- Y4N2SeS2 (space group No. 12): DFT-r2SCAN shear modulus 45.2 GPa, Young's modulus 114 GPa, Poisson ratio 0.26, density 4.44 g/cm³, hydrostatic bulk modulus 78.8 GPa, universal anisotropy index 0.48
- C6H16N2O6P2Pb (space group C2/c): r²SCAN+rVV10 shear modulus 9.7 GPa, Young's modulus 25.6 GPa, Poisson ratio 0.33, density 2.68 g/cm³, hydrostatic bulk modulus 22.4 GPa, universal anisotropy index 2.1
- intermetallic Ca3AgGa (space group No. 63): DFT-r2SCAN shear modulus 19.1 GPa, Young's modulus 47.6 GPa, Poisson ratio 0.25, density 3.51 g/cm³, hydrostatic bulk modulus 31.3 GPa, universal anisotropy index 0.42
- intermetallic HfGa2Al (space group No. 123): DFT-r2SCAN shear modulus 42.1 GPa, Young's modulus 112 GPa, Poisson ratio 0.33, density 8.57 g/cm³, hydrostatic bulk modulus 108 GPa, universal anisotropy index 0.33
- La4BiAsTe2 (space group P2/m): r²SCAN+rVV10 shear modulus 32.8 GPa, Young's modulus 83.3 GPa, Poisson ratio 0.27, density 6.81 g/cm³, hydrostatic bulk modulus 60.4 GPa, universal anisotropy index 2.1
- BaAl(BO3)F2 (space group P-62c): DFT-r2SCAN shear modulus 43.0 GPa, Young's modulus 109 GPa, Poisson ratio 0.27, density 4.47 g/cm³, hydrostatic bulk modulus 74.4 GPa, universal anisotropy index 0.23
- Mg2SiO4 (space group Fddd): DFT-r2SCAN shear modulus 71.4 GPa, Young's modulus 182 GPa, Poisson ratio 0.27, density 3.21 g/cm³, hydrostatic bulk modulus 130 GPa, universal anisotropy index 1.1; vs experiment: Mg2SiO4 (forsterite, Pnma): Poisson's ratio 0.242; Mg2SiO4 (orthorhombic, Pnma): Young's modulus 201 GPa (polycrystal, 293 K), bulk modulus 128 GPa (polycrystal, 293 K); Mg2SiO4 (phase not stated): density 3.21 g/cm³ (orthorhombic); Mg2SiO4 (α (olivine), Pnma): shear modulus 81 GPa (300 K)
- SmNiGa4 (space group Cmcm): DFT-r2SCAN shear modulus 53.0 GPa, Young's modulus 134 GPa, Poisson ratio 0.26, density 7.85 g/cm³, hydrostatic bulk modulus 94.8 GPa, universal anisotropy index 0.20